HISS run on La3Po4Y (space group Pm-3m, No. 221) (remark: doubtful: the cell and its end members may not have kept one structure) finished: mixing energy relative to LaPo and YPo in the Fm-3m structure = 21.15 meV atom⁻¹